When the band of the bend of OH bonded to two Hf (the higher in wavenumber of 2 such; one mode per cell) at the reacting site after the step Hf-O-H* + HfCl4 → Hf-O-HfCl3* + HCl (earlier: HfCl4 binds at O-H and loses Cl as HCl, then H2O replaces the grafted group's Cl with OH, releasing HCl (three times)) on α-cristobalite SiO2(101) with 4.9 single silanols per nm² (1.6 nm² cell) is calculated with r2SCAN+rVV10 (remark: such values missed their lab check in r2SCAN+rVV10; the product may have lower forms), the harmonic normal-mode frequency is 791 cm-1.